Simulation summary

## TiMoS<sub>4</sub> (Cm), nanosheet, number of layers: 2
LDA results
DOS within ~0.2 eV of E<sub>F</sub>: 0.557 states/eV per atom

## ZrHf<sub>2</sub>TaNbN<sub>5</sub> (Imm2)
PET-MAD-S 1.6 (machine-learned potential) results
formation enthalpy: -1.60 eV/atom